Simulation summary

Ir(CH2CHCH2)(CO)3* → Ir(CH2CHCH)(CO)3* + H* on Ir(211) precovered with 7.7 NH/nm², 1.82 nm² cell by harmonic transition-state theory on rev-vdW-DF2 (remark: this method missed its lab check on clean surfaces' barriers; the barrier may be far too high, as the path may not begin at the reactant's lowest pose; the barrier may be far too high, as the top wasn't joined to the reactant; no saddle, as the path falls straight to the products; may be too fast, as any rise to the separated fragments isn't counted; further bonds break past the saddle) -> log10 of the reactive sticking coefficient at 300 °C, neglecting site blocking by the layer 0.0
splitting of Rh(CH2CHCH2)3* into Rh(CH2CHCH2)2* and CH2CHCH2* on the (111) face of rhodium with preadsorbed iodine at 3.8 × 10¹⁴ cm⁻², 1.57 nm² cell by harmonic transition-state theory on optB88-vdW//rev-vdW-DF2 (remark: the same calculation in rev-vdW-DF2 missed its lab check on clean surfaces' barriers; any barrier to entering the layer is left out; only an estimate, as no saddle converged) -> log10 of the reactive sticking coefficient at 300 °C, neglecting site blocking by the layer 0.0